Computed values

Within DFT (r2SCAN), ordered Si2.5Ge0.5C2 (space group Imm2) is found to have an average distance from Si to its 2 nearest neighbors of 1.917 angstrom.